Computed values

When CdAlSiN3 [P2_1] (-3% biaxial strain in the (100) plane) is calculated with HSE06 hybrid DFT, the mean atomic volume is 10.9 Å³/atom.
We ran HISS on Al2B3N4P [Imm2] and found that its calculated direct band gap is 2.571 eV.
We ran DFT (PBEsol) on NaLi5H4At2 [C222] (remark: doubtful: two programs disagree under PBEsol) and found that its static relative permittivity is 21.7.
We ran DFT (PBEsol) on Ba2SrO3 [P-3m1] and found that its second-order elastic constant C13 is 55.94 GPa, its second-order elastic constant C33 is 139.0 GPa, its second-order elastic constant C44 is 46.02 GPa, its Poisson's ratio (Hill) is 0.278, its polycrystalline longitudinal elastic wave velocity vl is 4.860 km/s and its transverse sound velocity vt of the polycrystalline aggregate is 2.694 km/s.
When CdZn5S6 [Pmm2] is calculated with DFT (PBEsol), the lowest q = 0 optical phonon frequency ν_opt (minus sign if imaginary) is 48.45 cm-1, the lattice thermal conductivity at room temperature, averaged over x, y and z is 15.16 W/(m K) and the isotopically pure lattice thermal conductivity κ_pure at room temperature, averaged over x, y and z is 16.20 W/(m K).
When Ca2Rh [I4/mcm] is calculated with HISS+SOC, the calculated band gap is 0.00 eV.
We ran r2SCAN meta-GGA on ordered Sn0.25Si0.375Ge0.375 [Pm] (+2% uniaxial strain along [001]) and found that its lowest q = 0 optical phonon frequency ν_opt (minus sign if imaginary) is 49.82 cm-1.
When CdZn2HgSeTe3 [Cm] is calculated with Stillinger-Weber (force field), the mean atomic volume is 29.4 Å³/atom.
We ran DFT (PBEsol) on Nb2WTiSi4 [Pmm2] and found that its lowest q = 0 optical phonon frequency ν_opt (minus sign if imaginary) is 44.74 cm-1.
When RbBrF2 [R-3m] is calculated with HISS (remark: without LO-TO splitting), the ω_max(Γ) is 494 cm-1.
We ran DFT-LDA on MoVSe4 [P-6m2] and found that its largest local magnetic moment (spin contribution) is 0.629 μB.
When TaNi3Al2 [P4/mmm] is calculated with SevenNet-0 (machine-learned potential), the formation enthalpy is -0.51 eV/atom.
We ran DFT-LDA on ScCuPb [F-43m] and found that its lowest q = 0 optical phonon frequency ν_opt (minus sign if imaginary) is 173.3 cm-1.
We ran r2SCAN+D3(BJ) on Cs2SnBrCl3I2 [Fmm2] (+3% biaxial strain in the (100) plane) and found that its mean atomic volume is 36.9 Å³/atom.
When CoAuP [P4/nmm] is calculated with N12 (remark: doubtful: it relaxed to a cell whose proportions differ from the given one's by over 8%), the lowest q = 0 optical phonon frequency ν_opt (minus sign if imaginary) is 57.90 cm-1.
We ran DFT (PBEsol) on GeSi6C7 [I-4m2] (remark: doubtful) and found that its electron effective mass is 0.32 mₑ.
We ran vdW-DF3-opt2 on BaSnZnSb2 [Cmc2_1] and found that its formation enthalpy is -0.48 eV/atom.
We ran DFT-LDA on Hf6Nb2CrIn3 [Cmmm] and found that its mean density of states in a window of roughly ±0.4 eV centred on EF is 0.913 states/eV per atom.
When Ta8CoSi3 [P422] is calculated with r2SCAN meta-GGA, the cell parameter a is 6.184 Å, the lattice parameter c is 4.985 Å, the ρ is 13.85 g cm⁻³ and the average distance from each atom to its closest neighbor is 2.559 Å.
We ran PET-OMat-S (machine-learned potential) on In4GaPAs4 [R3m] (+4.5% biaxial strain in the (0001) plane, other dimensions held) and found that its ΔE vs. the undeformed cell is 39.37 meV atom⁻¹ and its average of the two in-plane principal stresses (tension taken as positive) is 4.495 GPa.
When CuBiW2O8 [P1] is calculated with r2SCAN meta-GGA, the formation enthalpy is -1.89 eV/atom.
We ran DFT (PBEsol) on CsKWO2F4 [Cm] and found that its mean clamped-ion dielectric constant is 2.552 and its zero-frequency electronic refractive index (directional average) is 1.597.
When Ge2Sc [Fmmm] is calculated with rev-vdW-DF2, the mean atomic volume is 19.2 Å³/atom.
We ran DFT (PBEsol) on Ca4Cu4Sb3As [I4mm] and found that its K0 is 60 GPa.
Measurements on unstrained Ta2O5 (phase not stated) find a band gap of 4.2 eV (300 K). We ran HSE06 hybrid DFT on Ta2O5 [Pmmn] (+1% uniaxial strain along [001]) and found that its calculated band gap is 3.99 eV.
When HfCu3 [Pm-3m] is calculated with AM05+SOC, the mean density of states in a window of roughly ±0.2 eV centred on EF is 1.024 states/eV per atom.
When C15b MgCu4Sn is calculated with rSCAN, the calculated band gap is 0.00 eV.
We ran DFT (PBEsol) on ZnInAlSeS3 [P1] and found that its static relative permittivity is 9.4.
We ran DFT (PBEsol) on La2In2O2Se3S [Pmc2_1] and found that its formation enthalpy is -1.72 eV/atom.
We ran DFT-LDA on RuRhGa2 [P4/mmm] and found that its formation enthalpy is -0.56 eV/atom.
We ran DFT-LDA on TiVCo2Sb2 [P-4m2] and found that its magnetization M is 0.16 μB/atom.
When SrNbO3 [R-3c] is calculated with SevenNet-0 (machine-learned potential), the structural energy difference relative to the I4/mcm form is 0.2 meV atom⁻¹.